Calculated properties

compound, symmetry, system, method, surface energy [J/m²]
Nb₆Mo₃PtIn₂, No. 131, (100) facet, r2SCAN meta-GGA, 2.18